At the DFT-r2SCAN level, CdSnSb2 [I-42d] shows an E_form of -0.09 eV atom⁻¹.
At the DFT-PBEsol level, TaNb₂N [C2/m, #12] (remark: without LO-TO splitting) shows a highest phonon wavenumber at q = 0 (without LO–TO splitting) of 700 cm-1.
According to r2SCAN+rVV10, SiSb₂Se₄ [R3̄m, #166] has a volume per atom of 25.1 A^3/atom.
According to DFT-PBEsol, Cu₂ScInS₃Te [P1, #1] has a v_t (polycrystal) of 2.029 km s⁻¹ and a Debye temperature Θ_D from the average sound velocity of 243.4 K.
At the DFT (LDA) level, Ca₂SiSe₄ [Ama2, #40] shows an average electron effective mass of 0.50 m_e.
According to BEEF-vdW, LaZr₃ [Cmmm, #65] has a volume per atom of 25.7 A^3/atom.
According to SCAN+rVV10, NbSe₂ [P6₃/mmc, #194] has a DOS near E_F (about ±0.4 eV) of 0.599 states/eV per atom.
According to DFT-HSE06, FeBi2 [Pnnm] (remark: doubtful: the cell isn't fully relaxed) has a softest optical mode frequency at q = 0 (negative if unstable) of -83.16 cm-1.
According to DFT-r2SCAN, Hf₃VN₄ [Pmm2, #25] has a DOS near E_F (about ±0.2 eV) of 0.452 states/eV per atom.
According to DFT-HSE06, Ba₂LaBiO₆ [C2/m, #12] (-1.5% uniaxial deformation along [010]) has a lattice parameter along the a axis of 10.70 Å, a lattice constant b of 6.095 Å, a c-axis length of 6.278 Å, a calculated density of 7.120 g/cc, an average distance from each atom to its closest neighbor of 2.243 Å and a min. La–1NN distance of 2.353 Å.
According to EV93, ordered HgTeSe₁.₅S₀.₅ [Cm, #8] ((001)-plane biaxial strain: +0.75%) has a calculated smallest valence-to-conduction band gap at the same k-point of 0.798 eV.
At the DSH level, KRbSrCd₂S₄ [Cm, #8] shows a calculated E_g of 3.67 eV.
According to DFT-HSE06, HgBr₃ [C2, #5] (remark: doubtful: it relaxed to a cell whose proportions differ from the given one's by over 8%) has a volume per atom of 42.5 A^3/atom.
According to DFT-r2SCAN, Si₇C [Pmm2, #25] (-0.8% uniaxial deformation along [100]) has a maximum first-shell bond length around silicon of 2.403 Å and a mean lateral strain ε_lat of 0.132 %.
At the DFT-PBEsol level, PdO₂ [Pa3̄, #205] shows a softest optical mode frequency at q = 0 (negative if unstable) of 108.4 cm-1.
At the DFT-r2SCAN level, Pd5Zn [Cmmm] shows a lattice parameter along the a axis of 3.828 Å, a lattice constant b of 11.65 Å, a c-axis length of 3.935 Å, a calculated density of 11.30 g/cc and an average distance from each atom to its closest neighbor of 2.706 Å.
At the WC level, CsH2I [Pmmn] (+1.6% biaxial strain in the (001) plane) shows a volume per atom of 30.5 A^3/atom.
At the rVV10 level, Ca₂CdBr₆ [C2/m, #12] shows a volume per atom of 31.2 A^3/atom.
According to DFT-r2SCAN, ordered AgIn₀.₅Ga₀.₅F₃ [C2/m, #12] (fixed Ag₂AuGaF₆ cell) (remark: doubtful: two programs disagree under PBEsol) has a calculated E_g of 0.82 eV.
According to DFT-PBEsol, Ra2ZrSnO6 [Fm-3m] (+1% biaxial strain in the (001) plane) has a volume per atom of 14.9 A^3/atom.
At the PBEsol+DMFT level, MnAl [P4/mmm, #123] shows a long-time d-shell moment in the paramagnet (maximum over sites) of 1.959 μB and a largest instantaneous d-shell moment m_inst of 2.563 μB.
At the PET-OMAD-S (machine-learned potential) level, γ-Ge₃N₄ (-1% uniaxial deformation along [001]) shows a strain-induced change in total energy of 0.821 meV/atom and an applied uniaxial stress (σ > 0 for tension) of -2.674 GPa.
According to r2SCAN+D3(BJ)-ATM, AgSb₃ [R3̄m, #166] has an E_form of 0.11 eV atom⁻¹.
According to DFT-PBEsol, Pb₃SeTe₂ [P3̄m1, #164] has a calculated density of 8.355 g/cc, an average distance from each atom to its closest neighbor of 3.141 Å, a lattice parameter along the a axis of 4.475 Å, a c-axis length of 10.96 Å and an avg. 1NN shell distance (Pb site) of 3.155 Å.